PBE run on Al2AsSb (R3m) finished: mass per unit volume = 3.878 g cm⁻³, avg. NN distance r_NN = 2.542 Å, unit-cell edge length a = 4.231 Å, lattice parameter c = 20.77 Å, mean distance between the aluminum site and the 4 closest atoms = 2.594 Å